Crystal & Method & Result \\
\hline
RuAl(110)/Zr-terminated orthorhombic perovskite-structured CaZrO$_{3}$(010) & r2SCAN+rVV10 & spacing 1.49 Å \\
Fd-3m MgAl2O4(111) on R-3m Al4C3(0001) & r2SCAN+rVV10 & work of separation 1.95 J/m²; shortest distance across 1.91 Å; interface dipole -1.90 eV \\
tetragonal MnGa(001)/tetragonal BiOF(001), fit 2 & r2SCAN+rVV10 & shortest distance across 2.05 Å \\
In$_{0.5625}$Ga$_{0.4375}$As/AlAs$_{0.4375}$Sb$_{0.5625}$ heterojunction, coherently strained to (001)-oriented InP & HSE06 + spin-orbit coupling & electron barrier from the first layer into the second 0.909 eV; hole barrier from the first layer into the second -0.0300 eV; computed first layer's gap 0.601 eV; computed second layer's gap 1.48 eV \\